Simulation summary

Crystal & Space group & Method & Result \\
\hline
magnesium cadmium selenide MgCdSe₂ & R3̄m & DFT-PBEsol & relative total energy (P6̄m2 phase taken as zero) -28.63 meV/atom \\
mercury molybdenum oxide HgMoO₄ & I4₁/a & HISS & theoretical band gap 3.60 eV \\